formula  system  functional  remark  result
NH2/NH-terminated β-Si3N4(0001) (6.0 NH2/nm², 6.0 NH/nm²)  etch step (*N)2(*NH)SiH + HF(g) → (*N)2(*NH)SiF + H2(g) (HF replacing H), 1.50 nm² surface cell  HSE06-D3(BJ)//r2SCAN+rVV10 with a CCSD(T) cluster correction  not checked against measurements  initial-state adsorption energy Ead (negative for binding) -0.45 eV; ΔE (separated reactants → separated products) -1.52 eV; energy change on forming the adsorbed products from the separated reactants -1.60 eV; E_des of the gaseous product 0.08 eV
hydroxylated (101) surface of α-cristobalite SiO2, 4.9 OH nm⁻², all single silanols  reaction O-Hf(C5H5)(NMe2)2* + H2O → O-Hf(NMe2)2(OH)* + CpH (co-reactant's ligand exchange; following O-H* + HfCp(NMe2)3 → O-Hf(C5H5)(NMe2)2* + HNMe2; the grafted Hf is bonded to one O of the surface), 1.63 nm² surface cell  ωB97M-V//r2SCAN+rVV10  not checked against measurements  pre-reaction adsorption energy, negative when bound -0.70 eV; ΔE_rxn from the separated reactants to the separated products 0.23 eV; overall reaction energy at the best site found, separated reactants to separated products 0.16 eV; pre-desorption reaction energy, from separated reactants to adsorbed products -0.27 eV; energy required to desorb the gaseous product 0.50 eV
bare (001) surface of monoclinic WO3  reaction MoO2Cl2 → MoO2Cl* + Cl* (dissociative adsorption), 1.08 nm² surface cell  rev-vdW-DF2//r2SCAN+rVV10  not checked against measurements  pre-reaction adsorption energy, negative when bound -0.95 eV; E_rxn (product vs. separated reactants) -0.58 eV
H-terminated GaN(0001)-(2×2) with N adatoms  reaction Mg(C5H5)2(g) + H* → MgC5H5* + C5H6(g) (exchange with a surface group; the molecule's C atom bonds to the surface group's H atom, and the rest of the molecule stays on the surface) at a surface N adatom, 1.05 nm² surface cell  ωB97M-V//r2SCAN+rVV10  not checked against measurements  pre-reaction adsorption energy, negative when bound -1.20 eV; ΔE_rxn from the separated reactants to the separated products 0.62 eV; pre-desorption reaction energy, from separated reactants to adsorbed products -0.05 eV; energy required to desorb the gaseous product 0.67 eV
clean Si(001)-(2×1) with rebonded SB steps  reaction AsH3(g) → AsH2* + H* (dissociative adsorption) at two neighbouring rebonded atoms at a step's foot (bare Si and bare Si), 4.73 nm² surface cell  r2SCAN+rVV10  not checked against measurements; the steps were kept buckled, though a level form with spins is lower in some methods  pre-reaction adsorption energy, negative when bound -0.49 eV
clean Pd(111)  reaction SiMe3(NMe2) → SiMe3* + NMe2* (dissociative adsorption), 1.05 nm² surface cell  RPBE//r2SCAN+rVV10  not checked against measurements; its electronic state is in doubt  pre-reaction adsorption energy, negative when bound 0.58 eV; E_rxn (product vs. separated reactants) 1.29 eV; energy of the product at the best site found, relative to the separated reactants 0.76 eV
a-HfO2 surface, OH coverage 6.7 nm⁻²  etch step *Hf + *OH + HF(g) → *Hf-F + H2O(g) (HF turning OH into H2O), 1.19 nm² surface cell  rev-vdW-DF2//r2SCAN+rVV10  not checked against measurements; one patch of a glass that a learned potential made  binding energy of the reactant on the surface before reaction (negative if bound) -0.91 eV; lowest reaction energy found among the sites, separated reactants to separated products -0.72 eV
H-covered (0001) surface of 4H-SiC  reaction H(g) + H* → H2(g) (abstraction by a radical) at a surface Si atom, 0.98 nm² surface cell  rev-vdW-DF2//r2SCAN+rVV10  not checked against measurements  pre-reaction adsorption energy, negative when bound -0.07 eV; ΔE_rxn from the separated reactants to the separated products -0.87 eV; pre-desorption reaction energy, from separated reactants to adsorbed products -0.91 eV; energy required to desorb the gaseous product 0.04 eV
hydrogen-passivated (2×1) reconstruction of the germanium (001) surface, outside the reaction site  reaction SiHCl3(g) → SiHCl2* + Cl* (dissociative adsorption) at the two atoms of one dimer (bare Ge and bare Ge), 2.56 nm² surface cell  r2SCAN+rVV10  not checked against measurements  pre-reaction adsorption energy, negative when bound -0.38 eV; E_rxn (product vs. separated reactants) -1.65 eV
clean W(110)  reaction SiH2Cl2 → SiH2Cl* + Cl* (dissociative adsorption), 1.13 nm² surface cell  rev-vdW-DF2//r2SCAN+rVV10  not checked against measurements  pre-reaction adsorption energy, negative when bound -2.71 eV; E_rxn (product vs. separated reactants) -3.44 eV
clean Si(001)-2×1, with its top three layers of Ge  reaction Ge2H6(g) → GeH3* + GeH3* (dissociative adsorption; the two halves go to facing atoms of two dimer rows) at whichever two nearby dimer atoms give the lowest path (bare Ge and bare Ge), 2.36 nm² cell  HSE06-D3(BJ)//r2SCAN+rVV10  not checked against measurements  pre-reaction adsorption energy, negative when bound -0.77 eV; E_rxn (product vs. separated reactants) -1.61 eV; energy of the product at the best site found, relative to the separated reactants -2.15 eV
H-covered InN(0001)-2×2 with N adatoms  reaction In(CH3)3(g) + H* → In(CH3)2* + CH4(g) (exchange with a surface group; the molecule's C atom bonds to the surface group's H atom, and the rest of the molecule stays on the surface) at a surface N adatom, 1.30 nm² cell  RPBE//r2SCAN+rVV10  not checked against measurements  pre-reaction adsorption energy, negative when bound 0.54 eV; ΔE_rxn from the separated reactants to the separated products -0.43 eV; pre-desorption reaction energy, from separated reactants to adsorbed products -0.34 eV; energy required to desorb the gaseous product -0.09 eV